Calculations on rhombohedral Mg2Cd3S5 (space group R3m) (under an applied pressure of 0.5 GPa) with r²SCAN yield a lattice constant a of 4.085 Å, a lattice constant c of 50.00 Å, a density of 3.765 g/cm³, a mean distance to the nearest neighbour of 2.480 Å, a shortest distance from Cd to its first shell of neighbours of 2.525 Å and a longest distance from Cd to its first shell of neighbours of 2.540 Å.
With r²SCAN, we obtain for ZnInAsSe (space group R3m) a lattice constant a of 4.192 Å, a lattice constant c of 20.37 Å, a density of 5.369 g/cm³ and a mean distance to the nearest neighbour of 2.497 Å.